compound & symmetry & case & method & remark & result \\
\hline
α-Al$_{2}$O$_{3}$ & - & (La$_{\mathrm{Al}}$ + Ca$_{\mathrm{Al}}$) complex, 0 charge state, S = 1/2, symmetry close to C1 & r²SCAN on HSE06 geometries & - & total aluminum spin population -0.01 electrons; total calcium spin population 0.00 electrons; total lanthanum spin population 0.04 electrons; total oxygen spin population 0.98 electrons \\
amorphous SiBCN containing 8 atomic percent hydrogen (modeled as Si$_{28}$B$_{24}$N$_{54}$C$_{8}$H$_{10}$) & - & one NO molecule & PBE0-D3(BJ) on r²SCAN+rVV10 geometries & not checked against measurements; the glass is a bond-switching model; the search can miss sites where the gas takes an electron or reacts; for the intact gas, which may also react with the glass; in some cells counted from a lower form of the glass, or a structure isn't fully relaxed, or another electronic state may be lower & median over 5 cells of the minimum solution energy (relative to the free gas, negative if bound) -0.32 eV \\
Si(100)-2×1 saturated with one NH$_{2}$ and one H per dimer (NH$_{2}$ groups aligned on one side of the row) & - & loss peak (mostly the scissor of NH2 bonded to Si) in the infrared difference spectrum (after less before, reacting groups only, field normal to the surface, 20 cm-1 line width) of the step N-H* + SiMe3(NMe2) → N-SiMe3* + HNMe2, lateral cell size 1.2 nm² & r²SCAN+rVV10 & not checked against measurements; the product may have lower forms & loss of infrared intensity per cell, expressed as that of a single line of equal height 21 km/mol \\
wurtzite GaN & P6$_{3}$mc & (Zn$_{\mathrm{Ga}}$ + Mn$_{\mathrm{Ga}}$) complex, charge 0, spin 3/2, about Cs symmetry, nucleus: Mn with 4 N at 1.81 to 1.94 Å, part of the defect and with the most spin & DD-PBE0 on HSE06 geometries & transition-metal guests' couplings missed their lab check; the orbital term is left out, and may be large & A$_{iso}$(⁵⁵Mn) -91.5 MHz; dipolar part T of the ⁵⁵Mn hyperfine interaction (A∥ = a$_{iso}$ + 2T) -41.2 MHz \\
second intermediate in the aqueous oxidation of the Si-C bond of Si(OH)F2-CH2SiH3 (a cluster model of SiC or SiCO) by peracetic acid & - & 3 further explicit waters, etchant at 1 mol/L, multistep oxidation; at this point: adduct & B3LYP-D4/C-PCM & - & Si-C bond distance (bond to the leaving group) 1.888 Å \\
amorphous InGaO_x (In/Ga = 2/1) & - & O atom (bonded to 2 In and 1 Ga; 3.83 Å from the defect) at an O vacancy holding one H (charge -1; as H on metal; the missing O was bonded to 1 In and 2 Ga; nearest metals Ga at 1.8 Å, Ga at 2.0 Å, In at 2.4 Å, Ga at 2.8 Å and In at 3.1 Å) & DFT (r2SCAN) & such values missed their lab check; a learned potential made the glass; it may ionize in a larger cell; metals trap two of the electrons, and in HSE06 such forms are almost never as stable as charge +1 & ¹⁷O quadrupole coupling constant (C_Q) 5.99 MHz; electric-field-gradient (EFG) asymmetry η 0.28 \\
a regular Si-O bond near the interface of SiO2 on Si(001) & - & 0.5 Å into the Si from interface 1, total charge 0, reaction: Si-O + H2O → Si-OH + H-O & HSE06 + transition-state theory with a kT/h prefactor & one path at one site in one model; not checked against measurements & log10 of the ZPE-corrected forward rate constant in s⁻¹ at 125 °C -5.3; log10 of the ZPE-corrected forward rate constant in s⁻¹ at 400 °C 2.4; log10(k$_{rev}$/s⁻¹) with zero-point energy correction at 125 °C 4.8; log10(k$_{rev}$/s⁻¹) with zero-point energy correction at 400 °C 8.3 \\
reaction chd* → cyclo[CH2CHCHCHCHCH]* + H* on Ru(0001) precovered with 1.3 PhEt per nm² & - & 1.59 nm² cell, PhEt: ethylbenzene, chd: 1,3-cyclohexadiene & harmonic transition-state theory on rev-vdW-DF2 & this method missed its lab check on clean surfaces' barriers; any barrier to entering the layer is left out; may be too fast, as any rise to the separated fragments isn't counted & log10 γ (reaction probability per gas-phase collision with the surface, no blocking by the layer, 300 °C) 0.0 \\
manganese-doped wurtzite ZnO (25% of cation sites) & - & 0 GPa, one Zn$_{36}$Mn$_{12}$O$_{48}$ quasirandom supercell, spatially uniform +P to −P switching through P6_3/mmc & DFT (LDA) & not checked against measurements; an electronic state is unsure; a structure has almost no gap, so the k-mesh may be too coarse & barrier height for polarization switching 99.1 meV per formula unit; reaction energy of polarization switching, E$_{final}$ − E$_{initial}$, without dopant rearrangement -0.1 meV per formula unit \\
Cu(111) with no preadsorbed species & - & band of the bend of CH bonded to two C and Ru (mixed with the C-C stretch of CH bonded to two C and Ru; the 4th highest in wavenumber of 6 such; 2 modes per cell) at the reacting site after the step RuCp2 → Ru(C5H5)* + C5H5*, lateral cell size 0.9 nm² & r²SCAN+rVV10 & not checked against measurements; the product may have lower forms & I$_{IR}$ per cell (E ⊥ surface) 0.9 km/mol \\
wurtzite AlN & - & (N$_{\mathrm{i}}$ + Sc$_{\mathrm{Al}}$) complex, charge +1, spin 1, about Cs symmetry, nucleus: Al with 4 N at 1.83 to 1.86 Å, 1.83 Å from the atom with the most spin & hybrid DFT (HSE06) & the isotropic part lacks core polarization & a$_{iso}$(²⁷Al) 13.4 MHz; ²⁷Al anisotropic hyperfine constant b (A∥ = a + 2b) 4.75 MHz \\
hydroxylated monoclinic HfO2(001), with 7.6 bridging OH per nm² & - & etch step *Hf + *OH + HF(g) + HF(g) → *Hf-F + HF(g) + H2O(g) (HF turning OH into H2O, with a second HF as the proton's relay), 1.06 nm² cell & ωB97M-V//r²SCAN+rVV10 & not checked against measurements; a better way to the gas may need less; no saddle was found; the barrier from the intact adsorbed state is unknown & E$_{a}$,overall (largest rise from any state to a later one, incl. desorption) 1.95 eV \\